Compound  Case  Functional  Remark  Result
α-cristobalite SiO2(101) with 4.9 NH2 per nm²  reaction N-H* + HfCl4 → N-HfCl3* + HCl, 1.63 nm² cell, gas at 10 Pa  transition-state theory on optB88-vdW//r2SCAN+rVV10  r2SCAN+rVV10 missed its lab check on sticking probabilities; the slab has a lower form; the surface is metastable, as it has a lower form  Arrhenius activation energy of the reaction from the adsorbed state (250 °C) 1.07 eV; log10 of the rate constant of the reaction from the adsorbed state in s⁻¹ (250 °C) 1.3; log10 of the reverse rate constant in s⁻¹ (250 °C) 11.5; log10 of the reaction probability per collision (250 °C) -1.3
amorphous Si3N4 with 4.3×10¹⁴ cm⁻² NH2 and 4.3×10¹⁴ cm⁻² NH  reaction N-H* + benzaldehyde → N-(benzaldehyde·H)*, surface cell area 1.16 nm², p = 10 Pa  transition-state theory on HSE06-D3(BJ)//r2SCAN+rVV10  r2SCAN+rVV10 missed its lab check on sticking probabilities; its edge-sharing tetrahedra may be unusually reactive; one patch of a glass that a learned potential made; the slab has a lower form  Arrhenius activation energy of the reaction from the adsorbed state (250 °C) 0.91 eV; log10 of the rate constant of the reaction from the adsorbed state in s⁻¹ (250 °C) 1.2; log10 of the reverse rate constant in s⁻¹ (250 °C) 0.4; log10 of the forward rate per site in s⁻¹, ignoring the reverse reaction (250 °C) -4.3